## Sr2PdF6 (space group Cmce, orthorhombic)
DFT-r2SCAN results
G: 27.7 GPa
Young's modulus E: 73.6 GPa
Poisson coefficient: 0.33
volumetric mass density: 4.70 g/cm3
bulk modulus B: 71.9 GPa
universal anisotropy factor A_U: 0.15

## CaIn8Bi6 (space group R-3, rhombohedral)
r2SCAN+rVV10 results
V/N: 32.1 Å^3/atom

## Ac2Cu2O5 (space group C2/m, monoclinic)
r2SCAN+U results
2p-projected electron count per O site in the occupied bands: 4.8
centroid of the occupied O 2p PDOS (E_VBM = 0): -2.04 eV

## Li3Pt2P (space group I41/amd, tetragonal)
DFT-HSE06 results
theoretical E_gap with SO coupling: 0.00 eV

## Sc5AuGa4 (space group P4/mmm, tetragonal)
DFT-r2SCAN results
Fermi-level DOS projected onto Sc 3d orbitals (per eV per Sc atom): 0.72
Fermi-level DOS projected onto Au 5d orbitals (per eV per Au atom): 0.15
Fermi-level DOS projected onto Ga 4s orbitals (per eV per Ga atom): 0.036
Fermi-level DOS projected onto Ga 4p orbitals (per eV per Ga atom): 0.17

## CaPt5Sb (space group R-3, rhombohedral)
DFT-r2SCAN results
average QTAIM charge of Ca: 1.47 e
average QTAIM charge of Pt: -0.47 e
average QTAIM charge of Sb: 0.88 e

## Ba2MgGa (space group Cmcm, orthorhombic)
DFT-r2SCAN results
elastic stiffness C11: 52.0 GPa
elastic stiffness C12: 11.4 GPa
elastic stiffness C13: 9.5 GPa
elastic stiffness C22: 45.0 GPa
elastic stiffness C23: 15.0 GPa
elastic stiffness C33: 41.9 GPa

## V4GaAsN2 (space group P-6m2)
DFT-r2SCAN results
plasma frequency: 3.37 eV
rms Fermi velocity ⟨v_F²⟩^(1/2): 3.07 ×10⁵ m/s
ρ_0λ product: 14.6 ×10⁻¹⁶ Ω m²
lowest Drude plasma frequency: 2.64 eV
largest principal value of ω_p: 3.68 eV
resistivity–mean free path product along the best axis: 11.7 ×10⁻¹⁶ Ω m²

## FrIrO3 (space group P63/mmc)
DFT-r2SCAN results
Bader volume averaged over Fr sites: 38.7 Å3
Bader volume averaged over Ir sites: 11.7 Å3
Bader volume averaged over O sites: 14.8 Å3

## MgNi2As2 (space group C2/m, monoclinic)
DFT-HSE06 results
theoretical band gap E_g: 0.00 eV

## Tb6CoTe2 (space group Pmc21, orthorhombic)
r2SCAN+rVV10 results
density of states at the Fermi level: 0.68 per eV per atom

## BaCaMgSb2 (space group Cmc21)
r2SCAN+rVV10 results
average QTAIM charge of Ba: 1.33 e
average QTAIM charge of Ca: 1.39 e
average QTAIM charge of Mg: 1.51 e
average QTAIM charge of Sb: -2.12 e

## K2Pt(SeO3)2 (space group C2/m, monoclinic)
r2SCAN+rVV10 results
principal EFG component V_zz at the K site: 1.98 ×10²¹ V/m²
K quadrupolar asymmetry parameter η_Q: 0.39
unsigned quadrupole coupling constant (QCC) of K: 2.88 MHz
K NQR frequency ν_NQR (highest line): 1.48 MHz
principal EFG component V_zz at the Se site: -35.7 ×10²¹ V/m²
Se quadrupolar asymmetry parameter η_Q: 0.00

## BaGa12Ge4 (space group Im-3, cubic)
DFT-r2SCAN results
E_form: -0.04 eV atom⁻¹

## RbCeON (space group R3m, rhombohedral)
r2SCAN shifted to the HSE06 gap results
zero-frequency electronic refractive index: 2.24
ε_∞: 5.01
index of refraction n for 589 nm light: 2.39
long-wavelength birefringence: 0.299
birefringence at 589 nm: 0.392
ν_d: 8.9

## Hf4ZnC2Bi (space group P-6m2)
DFT-r2SCAN results
position of the reflectivity dip: 400 nm
reflectance R(λ_dip): 37 %